Calculated properties

* Ni2NBr [P-6m2], at p = 10 GPa: DFT-HSE06 magnetization M 1.0 μB/atom
* D022 TiAl3 [I4/mmm]: DFT-r2SCAN electronic density of states near the Fermi level (within about 0.2 eV) 0.399 states/eV per atom, average vF 5.044 10⁵ m/s
* rhenium niobium telluride (ReNbTe4) [P3m1]: RPBE magnetization M 0.2 μB/atom
* ScBi2FeO6 [C2/m], on the lattice of RuBi2FeO6: DFT-PBEsol calculated VBM–CBM gap 0.0 eV